First-principles data

compound, system, theory, remark, ²⁵Mg isotropic hyperfine coupling constant [MHz], b(²⁵Mg) = (A∥ − a)/2 [MHz]
rock-salt MgO, "Hg_Mg, charge +1, spin 1/2, about D4h symmetry, nucleus: Mg with 6 O at 1.99 to 2.12 Å, 4.28 Å from the atom with the most spin, mean of 2 alike", DD-PBE0 on HSE06 geometries, the isotropic part lacks core polarization, 0.56, 0.03